Simulation summary

triclinic Mg₂AsP₇ [P1], +2% isotropic strain within the (001) plane; hybrid DFT (HSE06); calculated Eg: 1.14 eV
orthorhombic Ir₄Ti₃HfY₂ [C222], uniaxial [100] strain of +1.6%; DFT (PBEsol); near-Fermi-level density of states (DOS, window half-width ≈ 0.2 eV): 0.964 states/eV per atom; E_strained − E_unstrained: 1.959 meV atom⁻¹; longitudinal stress in uniaxial tension (+) or compression (−): 2.054 GPa
Ti2Ta5W [C2]; EAM (force field); aggregate shear-wave velocity VS: 2.207 km s⁻¹; elastic Debye temperature θD: 283.2 K
Ti3VCN3 [P4mm]; PET-MAD-S 1.6 (machine-learned potential); single-crystal elastic constant C44: 121.7 GPa; Poisson's ratio from the Hill-averaged bulk and shear moduli: 0.249; longitudinal wave speed cL in a polycrystal: 9.219 km s⁻¹; aggregate shear-wave velocity VS: 5.327 km s⁻¹; elastic Debye temperature θD: 831.4 K
tetragonal AgSrBa₂ [P4mm], keeping the Ba₂SrZn lattice; DFT (r2SCAN); near-Fermi-level density of states (DOS, window half-width ≈ 0.2 eV): 0.996 states/eV per atom; average Fermi velocity: 3.187 10⁵ m/s; directionally averaged bare plasma frequency: 2.610 eV; ħω_p,ab: 2.441 eV; ħω_p,c: 2.917 eV; orientation-averaged ρλ product: 26.21 10⁻¹⁶ Ω m²
orthorhombic CuNiRuTa [Pmmm], -2.4% isotropic strain within the (001) plane; DFT (LDA); volume per atom: 12.4 Å³/atom
hexagonal Al₃CuPt₂Y₃ [P-62m]; DFT (PBEsol); volume per atom: 19.0 Å³/atom
BaScAgSe3 [Cmcm]; DFT (r2SCAN); harmonic average of the effective mass of holes over crystal directions: 0.448 m_e
hexagonal SnAu₃CaGe [P-6m2]; mBEEF; calculated Eg: 0.00 eV
rhombohedral Al₂In₃P₂As₃ [R3m]; DFT (r2SCAN) (remark: without LO-TO splitting); highest phonon wavenumber at q = 0 (without LO–TO splitting): 434 cm⁻¹
Sc3BC3 [P4/mmm]; MS-B86bl; E_f: -0.58 eV per atom
tetragonal BiRh₂Ti₂As [P-4m2]; DFT (r2SCAN); calculated minimum direct energy gap: 0.901 eV